Formula; Space group; System; Theory; Remark; Result
scission of chemisorbed SiF3I into adsorbed SiF2I and adsorbed F on CsCl-type RuSi(110) with Ru/Si termination; -; -; harmonic transition-state theory on RPBE//rev-vdW-DF2; "only an estimate, as no saddle converged; the reactant is unbound in this method, so this means little"; "log10(k_f/s⁻¹) at 200 °C -4.0; log10(k_f/s⁻¹) at 300 °C -1.2; log10(k_f/s⁻¹) at 400 °C 0.8"
tetragonal Au2 Si2 Sr1; No. 139; r2SCAN-optimized geometry; r2SCAN + Boltzmann transport with a constant mean free path; "this method missed its lab check; the bands' parts of the mean Hall coefficient nearly cancel, so unequal scattering could change even its sign"; "low-field ordinary Hall constant at 295 K for a field applied along the a direction (positive if hole-like) 0.388 ×10⁻¹⁰ m³/C; weak-field ordinary Hall constant at 295 K for a c-axis field (positive if hole-like) -1.26 ×10⁻¹⁰ m³/C; ordinary ⟨R_H⟩ (295 K, B → 0, orientation average) -0.162 ×10⁻¹⁰ m³/C"
the reaction CCHOH* + O* → CCHO* + OH* on Ru(0001); -; -; harmonic transition-state theory on optB88-vdW//rev-vdW-DF2; the same calculation in rev-vdW-DF2 missed its lab check on barriers; "log10 k_fwd (s⁻¹ per site, unit coverages) at 200 °C 7.6; log10 k_fwd (s⁻¹ per site, unit coverages) at 300 °C 8.7; log10 k_fwd (s⁻¹ per site, unit coverages) at 400 °C 9.4"
NF3 adsorbed on fluorinated monoclinic HfO2(001), with 7.6 bridging F per nm²; -; coverage 0.95 per nm², intact; r2SCAN+rVV10; "one of several forms of this termination; the surface is metastable, as it has a lower form; at best metastable, as a reacted form is lower in r2SCAN+rVV10"; "shortest bond from adsorbate N to surface Hf 2.63 angstrom; largest change in F-N bond length on adsorption -0.022 angstrom"